Calculated properties

Compound	Symmetry	System	Method	Remark	Result
monoclinic zirconia	P2$_{1}$/c, #14	Y-F pair (Y$_{Zr}$–F$_{O}$), charge +1, spin 1/2, on the O site with 3 Zr at a mean 2.09 Å, about C1 symmetry, nucleus: Zr with 7 O at 2.06 to 2.27 Å, 4.3 Å from the atom with the most spin	DD-PBE0 on HSE06 geometries	-	quadrupole coupling eQVzz/h of ⁹¹Zr -32.9 MHz; net spin on the atom (in its Voronoi cell) 0.000 electrons
one bromine atom on free-standing monolayer hexagonal BN with a four-atom pore made by removing one B and its three neighbours	-	at the penetration transition state	rev-vdW-DF2 on r2SCAN+rVV10 geometries	bonds of the sheet break open	net spin moment 1 μB
the reaction HCOOH* → CHOH* + O* on Ru(10-15) precovered with 8.9 CO per nm²	-	1.35 nm² cell	harmonic transition-state theory on r2SCAN+rVV10//rev-vdW-DF2	the same calculation in rev-vdW-DF2 missed its lab check on clean surfaces' barriers; the layer rearranges into a higher form than its reference, and a lower one may exist; the barrier may be too high, as the path starts above the reactants' lowest state; the search may have missed a lower arrangement of the layer	log10 of the forward rate constant in s⁻¹ (200 °C) -0.5; log10 of the forward rate constant in s⁻¹ (300 °C) 1.7; log10 of the forward rate constant in s⁻¹ (400 °C) 3.3; log10 of the backward rate constant in s⁻¹ (300 °C, per site at unit coverages) 5.0
pristine (111) facet of Pd	-	ordered monolayer of the amine C8H19N (R-NH2 → RNH2*, R = octyl), Γ = 5.09 molecules nm⁻², 1/cell	BEEF-vdW on rev-vdW-DF2 geometries	not checked against measurements; r2SCAN+rVV10's magnetism here may be an artefact	reaction energy per molecule (from the uncoated surface and the gas, negative if favourable) -0.81 eV; work function of the uncoated surface 5.48 eV